DFT results

BLYP predicts that KLi₂As (space group R3m) (remark: doubtful) has a harmonic mean of the directional hole effective masses of 0.533 m_0.
MS0 predicts that ordered LiInS₁.₅Se₀.₅ (space group C2) has a harmonic mean of the directional hole effective masses of 0.660 m_0.
r²SCAN gives Sr3Sc2O6 (space group I4/mmm) a harmonic mean of the directional hole effective masses of 1.300 m_0.
r2SCAN-L predicts that Cu3ScAl2O6 (space group C2/m) (remark: doubtful) has a harmonic mean of the directional hole effective masses of 3.420 m_0.
r2SCAN+D3(BJ)-ATM predicts that FrTl₂NbS₄ (space group I4̄2m) has a harmonic mean of the directional hole effective masses of 0.723 m_0.
TASK predicts that K2BiIO6 (space group Fm-3m) has a harmonic mean of the directional hole effective masses of 0.623 m_0.
rMS-RPBEl predicts that AgAl₃As₂Se₂ (space group P4̄m2) has a harmonic mean of the directional hole effective masses of 0.405 m_0.
r²SCAN gives AlB₃SbAs₃ (space group Cm) a harmonic mean of the directional hole effective masses of 0.217 m_0 and an alloy formation enthalpy from the Cm parent compounds AlB₃As₄ and AlB₃Sb₄ of 59.88 meV per atom.
PBEsol gives Au₂CaSnS₃Te (space group Cm) (remark: doubtful) a harmonic mean of the directional hole effective masses of 0.665 m_0.
PBEsol gives CsLi₂TeI (space group I4mm) (remark: doubtful) a harmonic mean of the directional hole effective masses of 1.058 m_0.
LDA gives Al₂SSe₂ (space group Cc) a harmonic mean of the directional hole effective masses of 1.567 m_0.
LDA gives Ba5Se4Te (space group I4/m) a harmonic mean of the directional hole effective masses of 0.413 m_0.
PBEsol gives BaBi₂O₆ (space group P3̄1m) (remark: doubtful) a harmonic mean of the directional hole effective masses of 3.990 m_0.
LDA predicts that chalcopyrite MgSnSb₂ has a harmonic mean of the directional hole effective masses of 0.091 m_0.
r2SCAN+D3(BJ) predicts that Sr₂AuP (space group Fm3̄m) has a harmonic mean of the directional hole effective masses of 0.179 m_0.
r²SCAN predicts that LiCa₂PO (space group P4/mmm) has a harmonic mean of the directional hole effective masses of 0.235 m_0.
HLE17 gives GaAl₂As₂Sb (space group I4̄m2) a harmonic mean of the directional hole effective masses of 0.191 m_0.
LAK gives CrTiSi₃C₅ (space group P3m1) (remark: doubtful) a harmonic mean of the directional hole effective masses of 1.121 m_0.
r²SCAN predicts that LaInCN₂O₂ (space group P3m1) (remark: doubtful) has a harmonic mean of the directional hole effective masses of 1.796 m_0.
HSE06+D3(BJ) gives La₄Te₃SeCl₄ (space group Fmm2) (remark: doubtful) a harmonic mean of the directional hole effective masses of 0.415 m_0.
PBEsol gives MgCd2Zn5Se8 (space group P3m1) (remark: doubtful: two programs disagree under PBEsol) a harmonic mean of the directional hole effective masses of 0.412 m_0.
r²SCAN predicts that ordered Mg₀.₆Zn₀.₄S₀.₂Te₀.₈ (space group Cm) has a harmonic mean of the directional hole effective masses of 0.407 m_0.
r²SCAN predicts that Ba2La2O5 (space group C2/m) has a harmonic mean of the directional hole effective masses of 1.285 m_0, a G_H of 33.14 GPa, a Young's modulus E in the Hill approximation of 88.88 GPa, a Poisson's ratio (Voigt–Reuss–Hill average) of 0.341 and an isotropic aggregate V_P of 4.814 km/s.
PBEsol gives MgBeGe2As3P (space group P1) a harmonic mean of the directional hole effective masses of 0.195 m_0, a G_H of 36.42 GPa, a Young's modulus E in the Hill approximation of 92.68 GPa, a maximum zone-centre phonon frequency ω_max of the modelled cell of 516.6 cm-1, an alloy formation enthalpy from the I4̄ parent compounds MgBeGe₂P₄ and MgBeGe₂As₄ of 1.697 meV per atom and a Poisson's ratio (Voigt–Reuss–Hill average) of 0.272.
PBEsol predicts that KNa₂SbS₂Se₂ (space group Fmm2) has a harmonic mean of the directional hole effective masses of 1.084 m_0, a G_H of 11.29 GPa, a Young's modulus E in the Hill approximation of 27.93 GPa, a maximum zone-centre phonon frequency ω_max of the modelled cell of 368.0 cm-1, a Poisson's ratio (Voigt–Reuss–Hill average) of 0.237 and an isotropic aggregate V_P of 3.108 km/s.
PBEsol predicts that ordered K₀.₅Li₀.₅TaO₃ (space group Pmm2) (remark: doubtful) has a harmonic mean of the directional hole effective masses of 1.648 m_0.
r²SCAN predicts that CaZnHf₂O₆ (space group Imm2) has a harmonic mean of the directional hole effective masses of 1.144 m_0.
LDA gives Zr₃Pd₄Bi₄ (space group I4̄2m) (remark: doubtful: the gap is so narrow that the bands may be inverted) a harmonic mean of the directional hole effective masses of 0.562 m_0.
r2SCAN+rVV10 predicts that BaPbF₄ (space group P4/mmm) has a harmonic mean of the directional hole effective masses of 2.527 m_0.
PBEsol gives ordered RbIBr₀.₅Cl₁.₅ (space group R3m) a harmonic mean of the directional hole effective masses of 1.256 m_0, a G_H of 4.32 GPa, a Young's modulus E in the Hill approximation of 11.48 GPa, a maximum zone-centre phonon frequency ω_max of the modelled cell of 260.6 cm-1, an alloy formation enthalpy from the R3̄m parent compounds RbIBr₂ and RbICl₂ of 2.734 meV per atom and a Poisson's ratio (Voigt–Reuss–Hill average) of 0.327.
PBEsol gives BaLa2O4 (space group Fd-3m) a harmonic mean of the directional hole effective masses of 1.298 m_0, a G_H of 28.19 GPa, a Young's modulus E in the Hill approximation of 76.92 GPa, a C11 of 119.2 GPa and a C12 of 82.30 GPa.
mTASK gives PdPtTe₂O₆ (space group P1̄) a harmonic mean of the directional hole effective masses of 1.595 m_0.